Simulation summary

Calculations on O6PbPtW (P312) with r²SCAN yield a lowest optical phonon frequency at Γ (imaginary shown as negative) of 46.68 cm^-1.
With r2SCAN+D3(BJ), we obtain for Mo2S5SeTa (P3m1) a lowest optical phonon frequency at Γ (imaginary shown as negative) of 22.63 cm^-1.
With PBEsol, we obtain for double perovskite GeLa2MgO6 a lowest optical phonon frequency at Γ (imaginary shown as negative) of 26.25 cm^-1, an average electronic part of the relative permittivity of 4.736 and a mean long-wavelength refractive index of 2.176.
Calculations on AgCa2In (P4/mmm) with rev-vdW-DF2 yield a lowest optical phonon frequency at Γ (imaginary shown as negative) of 74.94 cm^-1.
Calculations on F6ScTl (R-3) (at a pressure of 5 GPa) with LDA yield a lowest optical phonon frequency at Γ (imaginary shown as negative) of 40.30 cm^-1.
Calculations on Ga2NiZr6 (P-62m) (at a pressure of 2 GPa) with HSE06 yield a lowest optical phonon frequency at Γ (imaginary shown as negative) of 109.3 cm^-1.
With PET-OMat-S (machine-learned potential), we obtain for Co2VZn (P4/mmm) ([110], [001] shear strain component = +3%) a lowest optical phonon frequency at Γ (imaginary shown as negative) of 168.6 cm^-1.
With optPBE-vdW, we obtain for O8SnZn6 (Fm-3m) a lowest optical phonon frequency at Γ (imaginary shown as negative) of 49.59 cm^-1.
With PET-OMAD-S (machine-learned potential), we obtain for AgCu3MgY (R3m) a lowest optical phonon frequency at Γ (imaginary shown as negative) of 93.14 cm^-1.
With PBEsol, we obtain for Ga2GeN4Zn (I-42m) a lowest optical phonon frequency at Γ (imaginary shown as negative) of 174.8 cm^-1, an average electronic part of the relative permittivity of 6.104, a mean long-wavelength refractive index of 2.471 and a linear birefringence (e-ray index minus o-ray index) of 0.009.
Calculations on L10 PtV (biaxially strained by -1% in the (001) plane) with PET-OMat-S (machine-learned potential) yield a lowest optical phonon frequency at Γ (imaginary shown as negative) of 168.3 cm^-1.
With PBEsol, we obtain for B2NbV (Amm2) a lowest optical phonon frequency at Γ (imaginary shown as negative) of 259.4 cm^-1, an electron-phonon coupling constant λ of 0.216 and an electron mean free path (EMFP) at 300 K of 13.99 nm.
Calculations on LiCu2SbS4 (I-42m) (on the lattice of LiCu2BiS4) with PBEsol yield a lowest optical phonon frequency at Γ (imaginary shown as negative) of 76.09 cm^-1.
Calculations on Al2Mg2S3Te2 (P-3m1) (at a pressure of 1.5 GPa) with HSE06+D3 yield a lowest optical phonon frequency at Γ (imaginary shown as negative) of 34.22 cm^-1.
Calculations on Ni2Ta2Y (I4/mmm) with PBEsol yield a lowest optical phonon frequency at Γ (imaginary shown as negative) of 41.78 cm^-1.
Calculations on PtNi2Ga (P4/mmm) with MACE-MPA-0 (machine-learned potential) yield a lowest optical phonon frequency at Γ (imaginary shown as negative) of 107.6 cm^-1.